First-principles data

HSE06 predicts that Y substituting for Pa in Pa (I4/mmm) (1 in 32) (remark: doubtful: it includes the strain energy of another functional's geometry) has a substitution energy of 1.0 eV.